First-principles data

[hybrid DFT (HSE06)] hexagonal lanthanum sesquioxide (No. 164), complex of a hafnium substitutional on lanthanum and a missing oxygen atom, charge -3, spin 1, on the O site with 4 La at a mean 2.39 Å, about Cs symmetry, nucleus: La with 7 O at 2.39 to 2.82 Å, 6.58 Å from the atom with the most spin (remark: hardly checked against measurements for such a metal; the ground state is unsure; the orbital term is left out, and may be large; the isotropic part lacks core polarization): smallest-magnitude principal value of the ¹³⁹La hyperfine tensor = 6.05 MHz, middle eigenvalue of the ¹³⁹La hyperfine interaction tensor (ordered by absolute value) = 6.71 MHz, largest-magnitude principal value of the ¹³⁹La hyperfine tensor = 7.00 MHz
[HSE06 ΔSCF] Si3N4 on the polar faces of Al0.25Ga0.75N, N atom (bonded to 3 Si at 1.66 to 1.76 Å; 5.3 Å from the defect's centre; 5.4 Å into the amorphous Si3N4 from the interface at the metal face (0001) of Al0.25Ga0.75N) at an N vacancy (charge -1; 3.7 Å into the amorphous Si3N4 from the interface at the N face (000-1) of Al0.25Ga0.75N) in a stack (remark: atoms' shifts narrowly missed their lab check; one small model of the interface): change in the same atom's N 1s binding energy on introducing the defect = -0.10 eV
[LC-ωPBE-D3(BJ)/SMD//B3LYP-D4] aqueous hydrolysis of the Si-O bond joining SiF3 and OSi(CH3)3 in a silylated-oxide or low-k-film cluster model, with water as the only reagent, 3 additional explicit water molecules, pure water, associative mechanism (remark: this method missed its lab check; the change with temperature is unreliable): log10 of the pseudo-first-order Eyring rate constant per bond in s⁻¹ at 80 °C in pure water = 4.9, log10 of the pseudo-first-order Eyring rate constant per bond in s⁻¹ at 160 °C in pure water = 4.8
[rev-vdW-DF2//r2SCAN+rVV10] H:Si(100)-2×1 with both atoms of every dimer singly terminated, reaction Si-H* + Zr(NMe2)4 → Si-NMe2* + ZrH(NMe2)3 (ligand's swap with surface hydrogen), calculated in a cell of 1.18 square nanometers (remark: not checked against measurements): barrier height ΔE‡ referenced to the adsorbed reactant state = 0.64 eV, ETS relative to the separated reactants = -0.05 eV, reverse activation barrier Ea,r with respect to the adsorbed products = 0.54 eV, overall Ea (max. rise from any state to a later state, incl. desorption) = 1.08 eV
[DFT (r2SCAN)] amorphous InZnO_x (In/Zn = 1/5), O atom (bonded to 4 Zn; 3.85 Å from the defect) at an O vacancy holding two H (charge +2; as one H on metal and a hydroxyl; the missing O was bonded to 2 In and 2 Zn; nearest metals Zn at 1.8 Å, In at 2.4 Å, In at 2.4 Å, Zn at 2.8 Å and Zn at 3.6 Å) (remark: such values missed their lab check; a learned potential made the glass): C_Q (e²qQ/h) of ¹⁷O = 5.32 MHz, asymmetry parameter of the nuclear quadrupole interaction = 0.15
[HSE06 on r2SCAN geometries] amorphous GaZnO_x (Ga/Zn = 5/1), O atom (bonded to 2 Ga and 1 Zn; 3.60 Å from the defect) at an O vacancy holding two H (charge 0; as two H on metals; the missing O was bonded to 3 Ga; nearest metals Ga at 1.7 Å, Ga at 1.9 Å, Ga at 2.1 Å, Zn at 2.9 Å and Ga at 3.0 Å) (remark: such values missed their lab check; a learned potential made the glass): C_Q (e²qQ/h) of ¹⁷O = 5.77 MHz
[DFT (r2SCAN)] regular Si atom (as a self-trapping site) near the interface of HfO2/nitrided SiO2 on Si(001), 1.1 Å on the a-SiO2 side of interface 3, the second one between SiO2 and HfO2, at a site bonded to 2 N + 2 O (remark: one site in one model; shallow levels aren't counted): most stable charge state over the full Si bandgap = 0.00 e
[HSE06 on r2SCAN geometries] amorphous In-Ga-Zn oxide (In:Ga:Zn = 4:1:1), O atom (bonded to 3 In and 1 Ga at 1.88 to 2.63 Å), defect-free, quenched sample 5 (remark: such values missed their lab check; a learned potential made the glass): C_Q (e²qQ/h) of ¹⁷O = 4.62 MHz
[DFT (r2SCAN)] polar Pca2₁ phase of HfO2 with 6.25 cat.% Si and 6.25 cat.% Sn, stress-free, one Hf28Si2Sn2O64 SQS, monodomain, 1 = long axis, 3 = polarization direction with fluorite as the nonpolar reference (remark: not checked against measurements; the polar phase is strongly distorted): piezoelectric constant e33 = -2.66 C/m2, piezoelectric constant e31 = -3.37 C/m2, piezoelectric constant e32 = -1.55 C/m2, piezoelectric constant e15 = -0.50 C/m2, piezoelectric constant e24 = 0.53 C/m2
[ωB97M-V//ωB97X-D3(BJ)] gas-phase abstraction Ru(PhEt)(chd) + F → Ru(cyclo[CH2CHCHCHCHCH])(PhEt) + HF, PhEt: ethylbenzene, chd: 1,3-cyclohexadiene (remark: this method missed its lab check on transition metals' reaction enthalpies): 298 K reaction enthalpy = -205.8 kJ mol⁻¹, reaction Gibbs energy ΔrG at 100 °C and 1 bar = -216.2 kJ mol⁻¹, reaction Gibbs energy ΔrG at 200 °C and 1 bar = -219.1 kJ mol⁻¹, reaction Gibbs energy ΔrG at 300 °C and 1 bar = -222.1 kJ mol⁻¹, reaction Gibbs energy ΔrG at 400 °C and 1 bar = -225.1 kJ mol⁻¹
[HSE06 on r2SCAN+rVV10 geometries] oxygen-deficient ferroelectric o-phase ZrO2 (Pca2_1), uncompensated, O-site vacancy fraction 3.12%, epitaxial (001) film, in-plane biaxial strain of +2%, Zr32O62 supercell (remark: not checked against measurements): calculated band gap (counting any defect levels) = 2.1 eV
[HSE06 on r2SCAN geometries] amorphous In-Ga-Zn-O (In:Ga:Zn = 3:1:1), O atom (bonded to 3 In and 1 Zn; 3.27 Å from the defect) at interstitial H (charge -1; as a hydroxyl; nearest metals In at 2.6 Å, Zn at 2.8 Å, In at 2.8 Å, In at 2.9 Å and In at 3.0 Å) (remark: such values missed their lab check; a learned potential made the glass; it may ionize in a larger cell; metals trap two of the electrons, and in HSE06 such forms are almost never as stable as charge +1; includes a lasting rearrangement of the glass): C_Q (e²qQ/h) of ¹⁷O = -2.11 MHz